Calculated properties

According to HSE06, Na3TlF6 [P31c, no. 159] has a calculated minimum direct band gap of 5.48 eV.